BEEF-vdW gives CsRbV2N4 (space group F-43m) a V/N of 18.4 Å3/atom.

PET-OMAD-S (machine-learned potential) gives Ba3Mg6CuAg2In3 (space group Fmm2) a V/N of 27.0 Å3/atom.